Calculated properties

r2SCAN meta-GGA gives the (1 0 0) face of PtTe5 [#65] (8.2 Å thick film) (remark: doubtful) an electronic density of states near the Fermi level (within about 0.2 eV) of 0.589 states/eV per atom.
r2SCAN+SOC gives AlB2-type zirconium diboride an electronic density of states near the Fermi level (within about 0.2 eV) of 0.102 states/eV per atom.